YbPt2Si2 in I4/mmm, (101) surface; DFT (r2SCAN); E_surf: 1.29 J/m²
F–Si–(μ-O)–Si(O)–H dimer configuration with −1% applied strain; Quantum ESPRESSO (PBE, equivalent core); O 1s CLS: -0.31 eV; Si 2p binding energy shift of the left atom: 2.07 eV
SiC: 4H-SiC with 1 B, 2 C and 1 N added, and 1 Si removed, in charge state +1, structure dee9c6; DFT (r2SCAN); E_rel (start = 0): -0.15 eV
Cs2PbB6O12 in R-3; r2SCAN+rVV10; formation energy per atom: -2.37 eV per atom
20 µm thick 3C-Ga3InN4 layer doped at 2 × 10¹⁵ cm⁻³; PBE bands corrected to HSE06 with PBE electron-phonon scattering, in energy-diffusion and device equations; breakdown voltage: 2090 V
Cu2Ga in P-62m; DFT (r2SCAN); mean atomic volume: 12.6 Å3/atom
Ti2MoBi in I4/mmm; DFT (r2SCAN); mean atomic volume: 21.2 Å3/atom
Rb2Al2As2O7 in R-3m; DFT (r2SCAN); calculated density: 3.54 g/cm³; ΔE vs. competing phases: 17 meV atom⁻¹; cohesion energy: 4.94 eV per atom
Cs2PdCl4(101) surface in I4/mmm; r2SCAN+rVV10; VBM depth below vacuum: 5.69 eV
Li2Zn2(CO3)3 in C2; DFT (r2SCAN); calculated density: 3.60 g/cm³; ΔE vs. competing phases: 15 meV atom⁻¹; cohesion energy: 5.13 eV per atom
AgAuI2 in Ibam; hybrid DFT (HSE06); calculated bandgap energy: 2.46 eV
KNa2AlH6 in R3; DFT (r2SCAN); calculated density: 1.61 g/cm³; ΔE vs. competing phases: 19 meV atom⁻¹; cohesion energy: 2.35 eV per atom
ZrCu2Zn in Fm-3m, (211) surface; r2SCAN+rVV10; work function φ: 4.12 eV
CaLa2Pt2 in Cmmm; r2SCAN+rVV10; calculated density: 8.28 g/cm³; ΔE vs. competing phases: 35 meV atom⁻¹; cohesion energy: 5.55 eV per atom; DOS(EF): 0.85 per eV per atom
LiY2BCl2 in P-3m1; the learned potential PET-MAD, at its own relaxed structure and not DFT's; equilibrium volume predicted by a machine-learned interatomic potential: 20.39 Å3/atom; MLIP formation energy (MLIP-relaxed structures): -1.457 eV per atom; formation energy with respect to competing phases, with relaxations and energies from the same ML interatomic potential: 45 meV atom⁻¹
CaCrO4 in I41/amd; r2SCAN+rVV10; net spin moment: 0.00 μB/atom
AcSi2 in P6/mmm, (11-21) surface; DFT (PBE); work function φ: 3.01 eV
La3Rh3Ge2Si(001) surface in Pmmn; r2SCAN+rVV10; E_surf: 0.69 J/m²
Si2P2S in P4_2/mnm; DFT (r2SCAN); net spin moment: 0.00 μB/atom
KBaScGe2O7 in Cc; DFT (r2SCAN); formation energy per atom: -2.58 eV per atom
PbVO3Cl in C2/m; r2SCAN+rVV10; formation energy per atom: -2.08 eV per atom
Rh4Hg2B3 in Amm2, (001) surface; r2SCAN+rVV10; E_surf: 0.88 J/m²
ThZrN2(10-14) surface in R-3m; RPBE; dissociative chemisorption energy of CH4 with fragments on neighbouring sites at the RPBE level: 0.59 eV
Zr3Pd5 in P4/nmm; DFT (r2SCAN); calculated density: 9.52 g/cm³; ΔE vs. competing phases: 30 meV atom⁻¹; cohesion energy: 5.44 eV per atom; DOS(EF): 0.58 per eV per atom
Pt6Pb2P in I4/mmm; DFT (PBE); calculated density: 16.17 g/cm³; ΔE vs. competing phases: 20 meV atom⁻¹; cohesion energy: 4.97 eV per atom; DOS(EF): 0.39 per eV per atom
TmAgO2 in R-3m; DFT (r2SCAN); mean atomic volume: 15.7 Å3/atom
HoInCl6 in C2; r2SCAN+rVV10; formation energy per atom: -2.05 eV per atom
Nb4VSn2Si in I4/mcm; DFT (PBE); formation energy per atom: -0.33 eV per atom
Br|Si3|CN at −2% strain with 25×10¹² electrons per cm²; Quantum ESPRESSO (PBE, charged gate); Stark shift ΔEg: 17 meV; voltage on the gate: 1.92 V; capacitive equivalent oxide thickness (CET): 1.37 nm
PbGeS2 in P-1; r2SCAN+rVV10; calculated density: 6.00 g/cm³; cohesion energy: 3.79 eV per atom
P-doped Al6Ga30N36; HSE06 configuration-coordinate curves (equal parabolas), with PBE+U band edges corrected to HSE06; energy barrier for hole capture: 0.00644 eV
Mn16Al26Pb5 in P4/mmm; DFT (r2SCAN) (remark: the magnetic order is undecided); net spin moment: 0.00 μB/atom